isolated system of one neutral nickel atom and one neutral xenon atom, in the lowest electronic state located | scalar-relativistic r2SCAN | E_HOMO at R = 0.7 Å: -1.67 eV | E_HOMO at R = 0.8 Å: -3.55 eV | E_HOMO at R = 0.9 Å: -4.97 eV | E_HOMO at R = 1 Å: -5.17 eV | E_HOMO at R = 1.1 Å: -5.68 eV | E_HOMO at R = 1.2 Å: -6.51 eV
4H-SiC (space group P63mc), Nb on Si's site, on the quasi-cubic site of Si, net spin 0 μB at charge +1 and 1 μB at charge 0 | r2SCAN (remark: such barriers missed their lab check, and real ones can be far lower) | classical barrier for electron capture at charge state +1 (configuration-coordinate diagram): 0.28 eV | Eb (Marcus), electron capture, q = +1: 0.18 eV | classical activation energy for hole capture at charge 0, from the CC diagram: 1.51 eV | Eb (Marcus), hole capture, q = 0: 1.60 eV
diamond (carbon), Si_C–H_i complex, charge -1, atom: C with 3 C at 1.49 to 1.54 Å and 1 Si at 1.74 Å, 1.7 Å from the defect | PBEsol ΔSCF on r2SCAN geometries (remark: such values missed their lab check) | C 1s core-level binding energy shift from the defect-free crystal: -2.56 eV
gas-phase bond cleavage in WSF⁻ yielding WF + S⁻ | ωB97M-V//ωB97X-D3(BJ) (remark: not checked against measurements; a ground state's spin is unsure) | 0 K dissociation energy: 5.61 eV
Gd,Ge-codoped polar orthorhombic (Pca2_1) ZrO2 with Gd on 12.5% and Ge on 6.25% of the cation sites and compensating vacancies on 3.12% of the O sites, cell and ions relaxed to zero stress, single Zr26Gd4Ge2O62 SQS cell | r2SCAN+rVV10 (remark: the polar phase is strongly distorted) | effective number of nearest neighbors of O: 3.1 | average length of bonds to O: 2.111 Å
N substituted for one Mo atom 2.3 Å beneath the Mo/Si-terminated tetragonal MoSi2(110) surface, N moves off-site on relaxation | RPBE on rescaled rev-vdW-DF2 geometries (remark: the same calculation in rev-vdW-DF2 missed its lab check on pure metals; metastable, as the impurity lies over 1 eV lower away from the site) | ΔE_sub (N from NH3(g) − 3/2 H2(g), Mo to Mo(s)): 5.32 eV | impurity segregation energy, E(this site) − E(same site type 4.6 Å deep): -0.09 eV
the gas-phase dissociative electron attachment e⁻ + SbH2 → SbH + H⁻ | B2GP-PLYP-D3(BJ)//ωB97X-D3(BJ) (remark: not checked against measurements) | Eth (thermochemical, 0 K): 2.03 eV
low quartz (silicon dioxide), C_Si–O_i complex, charge +1, C1 symmetry, local vibrational mode: the 2nd highest of 2 | r2SCAN (remark: its lab check passed, but had no case like this) | harmonic isotope shift ν(¹³C) − ν(¹²C) for substitution of the defect C atom: -39.1 cm-1
CH3CCHC(CH2)O adsorbed on the Mo(321) surface | optB88-vdW//rev-vdW-DF2 (remark: the same calculation in rev-vdW-DF2 missed its lab check) | ΔEf (vs. CH4(g), H2O(g), H2(g)): 2.68 eV
aluminum-doped HfO2, antipolar orthorhombic phase (Pbca), 6.25% of cation sites doped, 1.56% of oxygen sites vacant as compensation, coherent with the (001) plane of the polar phase at -1% biaxial strain, in its own most stable orientation, one SQS supercell (Hf30Al2O63) | PBEsol (remark: not checked against measurements) | total energy relative to the ferroelectric orthorhombic (Pca2_1) film: -6.7 meV per formula unit
surface reaction CH3C(O)NCH* + O* ⟶ CH3C(O)NC* + OH* on the Cu(111) slab | harmonic transition-state theory on rev-vdW-DF2 (remark: this method missed its lab check on barriers) | log10(kf/s⁻¹) at 200 °C, per site at unit coverages: 7.4 | log10(kf/s⁻¹) at 300 °C, per site at unit coverages: 8.6 | log10(kf/s⁻¹) at 400 °C, per site at unit coverages: 9.4 | log10 of the reverse reaction rate per site in s⁻¹ at unit coverages and 300 °C: 2.8
TeO(OH)⁻ formation through loss of neutral OH in DEA to gaseous TeO(OH)2 | CCSD(T)//ωB97X-D3(BJ) (remark: not checked against measurements) | Eth (thermochemical, 0 K): 1.57 eV